optB88-vdW run on Ti2Ni (space group Fd-3m), substitutional Ag on the Ti site (Ag_Ti) (6-fold site), 1 in every 16 substituted (remark: doubtful: it includes the strain energy of another functional's geometry) finished: substitution energy = 1.14 eV
DFT-r2SCAN run on Sc2BiO (space group P4/nmm), (001)-oriented surface, film 8.3 angstroms in thickness finished: surface energy = 0.54 J/m²